DFT results

RhUS3 [Pnma] by DFT (r2SCAN) → plasma frequency 1.11 eV, root-mean-square Fermi velocity 1.54 ×10⁵ m/s, ρλ 67.8 ×10⁻¹⁶ Ω m², min. plasma freq. 0.57 eV, ω$_{p}$,max 1.35 eV, ρλ along the most favorable axis 44.5 ×10⁻¹⁶ Ω m²